First-principles data

Compound, Symmetry, Theory, Remark, Energy relative to the P4/mmm order with 100% unlike pairs [meV/atom]
intermetallic HfTiIr4Zn2, #119, optB88-vdW, doubtful: it includes the strain energy of another functional's geometry, 81.09
intermetallic Rh4CuZnGa2, #107, vdW-DF-cx, doubtful: it includes the strain energy of another functional's geometry, 16.28